Calculated properties

HSE06 on r2SCAN geometries run on amorphous ternary oxide containing indium and zinc in a mole ratio of 1 to 3, Zn atom (bonded to 4 O; 3.08 Å from the defect) at an O vacancy holding one H (charge +1; as H on metal; the missing O was bonded to 3 In and 1 Zn; nearest metals Zn at 2.0 Å, In at 2.1 Å, In at 2.2 Å, In at 2.7 Å and Zn at 2.8 Å) (remark: such values missed their lab check; a learned potential made the glass; the sign means little, as η is near 1) finished: quadrupole coupling C_Q of ⁶⁷Zn = -14.7 MHz
DFT (LDA) run on monoclinic (P21/c) HfO2 with Y on 12.5% of the cation sites and compensating vacancies on 3.12% of the O sites, with the dopants filling adjacent cation planes in turn, normal to the polar phase's a axis, stress-free, Hf28Y4O62 cell finished: mean static permittivity (at fixed strain) = 16.9, lowest principal static permittivity (at fixed strain) = 14.2, middle principal static permittivity (at fixed strain) = 17.6, highest principal static permittivity (at fixed strain) = 18.9
DFT-PBEsol run on C15 NaPt2, r2SCAN structure finished: mean Fermi velocity = 7.63 ×10⁵ m/s
ωB97M-V/SMD//B3LYP-D4 with 12 explicit outer waters run on aqueous-phase complexation of [TiF4(H2O)2]⁻ with F⁻ yielding [TiF5(H2O)]²⁻ and H2O (remark: this method missed its lab check; the method's mean absolute error on like measurements is 1.8 log units) finished: log10 of the binding constant at 25 °C = -1.4, standard Gibbs energy of reaction at 25 °C = 8.0 kJ/mol
r2SCAN-D4//ωB97X-D3(BJ) run on the reactant complex of the gas-phase ligand exchange WO2Cl2 + Zn(C2H5)2 → WO2(C2H5)Cl + Zn(C2H5)Cl, singlet (remark: not checked against measurements) finished: enthalpy at 298 K relative to the separated reactants = -23.4 kJ/mol
transition-state theory on rev-vdW-DF2//r2SCAN+rVV10 run on pristine Ru(0001), reaction Hf(NEtMe)4 → C12H31HfN4* + H* (by C-H scission; Hf(NEtMe)4 = tetrakis(ethylmethylamido)hafnium) at a full inhibitor layer of 3-hexyne (bound by hexyne → C6H9* + ½ H2; 3.2 per nm²), 1.57 nm² cell, gas at 10 Pa (remark: not checked against measurements; assumes that the H is carried off; with estimated vibrations) finished: log10 of the net rate per site in s⁻¹, ignoring competing reactions (150 °C) = -22.7, log10 of the net rate per site in s⁻¹, ignoring competing reactions (250 °C) = -19.7, log10 of the net rate per site in s⁻¹, ignoring competing reactions (350 °C) = -17.6
r2SCAN+rVV10//rev-vdW-DF2 run on the reaction SiCl2I2* → SiClI2* + Cl* on Si-terminated NbSi2(10-12) (remark: not checked against measurements) finished: reaction energy (each species adsorbed separately) = -1.40 eV
ωB97X-D3(BJ) run on gaseous SiPh(OMe)⁻, doublet, anion of: methoxo(phenyl)silicon finished: Si-C distance (center to ligand) = 1.881 Å, Si-O distance = 1.738 Å, C-Si-O angle = 97 degrees
B3LYP-D4/C-PCM with no outer waters run on monocation [In(C2O4)(H2O)4]⁺ in water solution, octahedral, singlet, ligand bound by 2 carboxyl O; ligand, in any protonation state: oxalate finished: O-H bond length of the most positive H = 0.974 Å, zero-point energy = 328.7 kJ/mol, coordination number of In = 6
DFT-PBEsol run on HfO2:Sc (6.25 cat%) in the monoclinic P21/c phase with compensating V_O on 1.56% of sites, clamped to the polar phase's (001) plane at -3% biaxial strain, in its own lowest orientation, one quasi-random Hf30Sc2O63 cell (remark: not checked against measurements) finished: energy relative to the polar Pca21 film = -48.8 meV per formula unit
LAK on r2SCAN geometries run on amorphous 5:1:3 indium-gallium-zinc oxide, O atom (bonded to 3 In and 1 Zn at 2.03 to 2.27 Å), defect-free, quenched sample 2 (remark: such values missed their lab check; a learned potential made the glass) finished: quadrupole coupling C_Q of ¹⁷O = 3.57 MHz
r2SCAN ΔSCF on r2SCAN+rVV10 geometries run on Si(100)-(2×1), with one Cl on each dimer atom, C atom (in CF2; bonded to 2 F, and to 2 Si of the surface) of reacted CF2 (inserted into a surface Si-Si bond), coverage 0.85 per nm² (remark: other products may be lower) finished: core-level C 1s binding energy (from the vacuum level of the adsorbate-free surface, calibrated to one measured line) = 292.90 eV
HSE06-D3//r2SCAN+rVV10 run on AlMe2(OiPr) adsorbed on amorphous SiO2 with 4.1 OH per nm², coverage 0.69 per nm², intact (remark: the same calculation in r2SCAN+rVV10 missed its lab check; one small patch, and a learned potential made the glass; counts from the monomer, though the vapour can be largely dimers; the surface is metastable, as it has a lower form; at best metastable, as a reacted form is lower in r2SCAN+rVV10) finished: adsorption energy (negative if bound) = -1.88 eV
r2SCAN+rVV10//rev-vdW-DF2 run on O2(ad) on a Rh(111) slab preloaded with 1.3 acac ligands per nm², 1.57 nm² cell, acac: acetylacetonate (remark: the same calculation in rev-vdW-DF2 missed its lab check on clean surfaces; the slab's lower magnetic state isn't used) finished: adsorption energy (negative if bound) = -1.79 eV
hybrid DFT (HSE06) run on amorphous HfO2 on amorphous In2O3, Hf atom (bonded to 6 O at 2.04 to 2.33 Å; 1.9 Å from the defect's centre; 0.4 Å into the amorphous HfO2 from the interface) at an O vacancy with added 2 H (charge +4; 0.3 Å into the amorphous In2O3 from the interface) in a stack (remark: one small model of the interface; includes a wider rearrangement of the stack; atoms move off their sites; the passivant doesn't stay bonded at the defect) finished: intrinsic-atomic-orbital (IAO) charge of Hf (ground state) = 1.62 e
LAK on r2SCAN geometries run on amorphous 3:1:1 indium-gallium-zinc oxide, O atom (bonded to 1 In and 2 Zn; 3.03 Å from the defect) at interstitial H (charge -1; as a hydroxyl; nearest metals In at 2.6 Å, In at 2.6 Å, In at 3.2 Å, Ga at 3.3 Å and Zn at 3.7 Å) (remark: such values missed their lab check; a learned potential made the glass; metals trap two of the electrons, and in HSE06 such forms are almost never as stable as charge +1) finished: quadrupole coupling C_Q of ¹⁷O = 4.38 MHz